{"formula": "Al(acac)I adsorbed on Al/Co-terminated CoAl(110)", "case": "acac: acetylacetonate", "xc": "rev-vdW-DF2", "remark": "a pose with a barely broken bond is lower; some starts fell apart, so it may be short-lived", "d(Al_ads–Co_surf), shortest [Å]": 2.27, "d(I_ads–Co_surf), shortest [Å]": 2.70, "longest C–C bond in the adsorbed species [Å]": 1.49, "length of the Al–O bond in the adsorbed state [Å]": 1.84, "length of the C–O bond in the adsorbed state [Å]": 1.30, "length of the Al–I bond in the adsorbed state [Å]": 2.73}